Simulation summary

With rVV10, we obtain for a 2D sheet of TaMoS3Se (Cm) (3-layer stack) a density of states within about 0.2 eV of the Fermi energy of 0.563 states/eV per atom.